DFT results

a-InGaZnO4 obtained at a quenching rate of 270 K ps⁻¹, O atom (bonded to 3 In; 2.89 Å from the defect) at an O vacancy holding one H (charge +1; as H on metal; the missing O was bonded to 2 In and 2 Zn; nearest metals Zn at 1.7 Å, Zn at 2.0 Å, In at 2.1 Å, In at 3.0 Å and In at 3.5 Å)
functional: HSE06 on r²SCAN geometries
remark: such values missed their lab check; a learned potential made the glass
electric quadrupole coupling constant C_Q of the O-17 nucleus: 7.00 MHz